{"formula": "V_O–S complex near the a-HfO2/a-In2O3 interface", "case": "6.5 Å into the amorphous In2O3 from interface 1", "xc": "TASK", "remark": "one site in one model; a metastable level in HSE06; the glass itself may hold the carrier; the same calculation in HSE06 missed its lab check", "defect level (+2/+1) above EV of a-In2O3 [eV]": 1.17}